[PET-OMAD-S (machine-learned potential)] LiZrRhSn [F-43m]: min. optical phonon freq. at Γ (imag. as negative) = 162.1 1/cm
[r²SCAN+SOC] Ta7Ir6 [R-3m], (10-11) surface, 8.9 Å film: density of states within about 0.2 eV of the Fermi energy = 0.911 states/eV per atom
[LDA] TiAl2Cl8 [C2/c], Ta_Ti, substituted fraction x = 1/4: total spin moment per cell = 9 μ_B, maximum atom-resolved spin moment = 1.809 μ_B
[PBEsol] Y5Ga3 [C2/m]: density of states within about 0.4 eV of the Fermi energy = 0.991 states/eV per atom